Calculated properties

TaMoCo₄ (F4̄3m, No. 216), same cell size and shape as HfMoCo₄ / MS-PBEl / density of states within about 0.2 eV of the Fermi level: 1.065 states/eV per atom / spin polarisation near the Fermi level: -9.67 % / largest spin moment on one atom: 1.432 μB
Pd₃Cd (Pm3̄m, No. 221) / rev-vdW-DF2 / density of states within about 0.2 eV of the Fermi level: 0.993 states/eV per atom
AgF (P63/mmc) / DFT-PBEsol / density of states within about 0.2 eV of the Fermi level: 0.338 states/eV per atom / mean Fermi velocity: 1.370 10⁵ m/s
Ti₃Co₂Cu (P4/mmm, No. 123), ε_biax = +3% in the (001) plane, all other strains zero / DFT-r2SCAN (remark: doubtful) / density of states within about 0.2 eV of the Fermi level: 0.618 states/eV per atom / spin polarisation near the Fermi level: 31.36 % / largest spin moment on one atom: 1.594 μB / energy relative to the unstrained cell: 24.01 meV/atom / mean in-plane stress, positive in tension: 8.864 GPa
Ag₈Al (I4/mmm, No. 139) / rev-vdW-DF2 / density of states within about 0.2 eV of the Fermi level: 0.275 states/eV per atom
TaW₂Nb (Pm, No. 6), same cell size and shape as TaW₂Mo / DFT-HSE06 / density of states within about 0.2 eV of the Fermi level: 0.614 states/eV per atom / mean Fermi velocity: 6.240 10⁵ m/s
Pb2GeSn (Pmm2) / SCAN / density of states within about 0.2 eV of the Fermi level: 0.233 states/eV per atom
SnSiC (Cm) / DFT-PBEsol / density of states within about 0.2 eV of the Fermi level: 0.262 states/eV per atom
VGe₂ (vanadium digermanide) (I4/mmm, No. 139) / DFT (LDA) / density of states within about 0.2 eV of the Fermi level: 0.417 states/eV per atom / mean Fermi velocity: 4.891 10⁵ m/s
Zr₃V₂Zn (P4/mmm, No. 123) / HISS (remark: not the ground state; doubtful: the run may have ended in a false, metastable or unconverged electronic or spin state) / density of states within about 0.2 eV of the Fermi level: 1.065 states/eV per atom
MnCo2Al (Fm-3m), +0.8% biaxial strain in the (001) plane / WC / density of states within about 0.2 eV of the Fermi level: 0.549 states/eV per atom / mean Fermi velocity: 1.616 10⁵ m/s / spin polarisation near the Fermi level: 81.53 % / largest spin moment on one atom: 2.585 μB
LaPtAl₄Ge₂ (R3̄m, No. 166) / DFT-r2SCAN / density of states within about 0.2 eV of the Fermi level: 0.197 states/eV per atom
MgGa₂ (P6/mmm, No. 191) / DFT-HSE06 / density of states within about 0.2 eV of the Fermi level: 0.244 states/eV per atom
TaNbV₄ (F4̄3m, No. 216) / DFT-r2SCAN / density of states within about 0.2 eV of the Fermi level: 1.580 states/eV per atom
Zn3In2Te2 (R-3m), on the lattice of Ni3In2Te2 / AM05 (remark: doubtful) / density of states within about 0.2 eV of the Fermi level: 0.381 states/eV per atom
Co₂RhAl₃ (Cmmm, No. 65), same cell size and shape as Ru₂RhAl₃ / DFT (LDA) / density of states within about 0.2 eV of the Fermi level: 0.554 states/eV per atom
Pt₂AuZn₃ (P4/mmm, No. 123), at a pressure of 1.5 GPa / OFR2 / density of states within about 0.2 eV of the Fermi level: 0.259 states/eV per atom
Cu₃O (P6₃22, No. 182) / LDA (VWN) / density of states within about 0.2 eV of the Fermi level: 0.173 states/eV per atom
HfZrZnIn (I4/mmm, No. 139), at a pressure of 15 GPa / r²SCAN+SOC / density of states within about 0.2 eV of the Fermi level: 0.703 states/eV per atom
Ti2FeIr2PdAl2 (P-4m2), +2% biaxial strain in the (001) plane / WC / density of states within about 0.2 eV of the Fermi level: 0.520 states/eV per atom / spin polarisation near the Fermi level: 40.07 % / largest spin moment on one atom: 0.809 μB
Ru₂CoAl₃ (P4/mmm, No. 123) / AM05 / density of states within about 0.2 eV of the Fermi level: 0.691 states/eV per atom
Sr₂BaAl (P4mm, No. 99), same cell size and shape as Sr₂CaAl / r²SCAN-L / density of states within about 0.2 eV of the Fermi level: 0.857 states/eV per atom / mean Fermi velocity: 2.687 10⁵ m/s
NaIr₃B (P6/mmm, No. 191) / DFT-r2SCAN / density of states within about 0.2 eV of the Fermi level: 0.797 states/eV per atom
CaLaPdZn (Amm2, No. 38) / WC / density of states within about 0.2 eV of the Fermi level: 0.758 states/eV per atom / mean Fermi velocity: 3.262 10⁵ m/s
AlLa₂Y (I4̄m2, No. 119) / mBEEF (remark: doubtful: the average over energy may be far from the value at the Fermi level itself, and can even change the other way) / density of states within about 0.2 eV of the Fermi level: 1.308 states/eV per atom
LaScPS (R3m, No. 160) / DFT-PBEsol / density of states within about 0.2 eV of the Fermi level: 0.356 states/eV per atom / mean Fermi velocity: 6.356 10⁵ m/s / shear modulus (Hill average): 52.84 GPa / Young's modulus (Hill average): 132.9 GPa / elastic constant C11: 153.7 GPa / elastic constant C12: 46.96 GPa
Sn₃Se₄Te₂ (P3m1, No. 156) / DFT (LDA) / density of states within about 0.2 eV of the Fermi level: 0.338 states/eV per atom
MoPt (Amm2, No. 38) / DFT-r2SCAN / density of states within about 0.2 eV of the Fermi level: 0.665 states/eV per atom
BaAu₂Si (Pmmn, No. 59) / optB88-vdW / density of states within about 0.2 eV of the Fermi level: 0.479 states/eV per atom
WRuIr₂ (Cmcm, No. 63) / BLYP / density of states within about 0.2 eV of the Fermi level: 0.431 states/eV per atom
NbPt₂Ag (P4/mmm, No. 123) / DFT-r2SCAN / density of states within about 0.2 eV of the Fermi level: 0.647 states/eV per atom / mean Fermi velocity: 4.104 10⁵ m/s / Drude plasma energy (mean over directions): 4.588 eV / Drude plasma energy (in the basal plane): 4.174 eV / Drude plasma energy (along c): 5.320 eV / resistivity times mean free path, ρλ (mean over directions): 11.29 10⁻¹⁶ Ω m²
SrScPt₂Ga₄ (Amm2, No. 38) / TPSS / density of states within about 0.2 eV of the Fermi level: 0.509 states/eV per atom